Computed values

Crystal  Space group  Method  Incompressibility [GPa]
Al₂O₁₂W₃  #60  revTPSS  57